Computed values

ordered Zr₀.₅Ti₀.₅Zn₂ (#216) was studied in v2-sregTM, where its density of states within about 0.4 eV of the Fermi energy equals 0.621 states/eV per atom, its spin polarization near EF equals -16.05 % and its largest on-site spin moment equals 1.035 μB.

The (100) surface of Au2Cu8Si (C2/m) (19.0 Å film) was studied in r2SCAN (remark: doubtful), where its density of states within about 0.2 eV of the Fermi energy equals 0.291 states/eV per atom.

Within r2SCAN, the (10-10) CoAg₂Cu₃ surface (#164) (slab thickness = 4.6 Å) is found to have a surface energy per unit area of 1.30 J/m2.

the (100) SrCaZnAs₂ surface (#36) (slab thickness = 8.5 Å) was studied in PBEsol, where its ionisation energy equals 3.79 eV.

the (110) Hf₄MnFe₃ surface (#123) (slab thickness = 6.6 Å) was studied in PBEsol, where its surface energy per unit area equals 2.49 J/m2.

Pd₅Pt₃Zn₃ (#8) was studied in r2SCAN, where its mean Pd–neighbor distance (12 nearest neighbors) equals 2.751 Å and its mean Pt–neighbor distance (12 nearest neighbors) equals 2.750 Å.

Within r2SCAN, the (11-20) NiCuF₆ surface (#148) (slab thickness = 7.3 Å) (remark: doubtful) is found to have a magnetization M of 0.21 Bohr magnetons per atom.

the (100) KEuPdO₃ surface (#12) (slab thickness = 12.6 Å) was studied in HISS, where its ionisation energy equals 4.54 eV.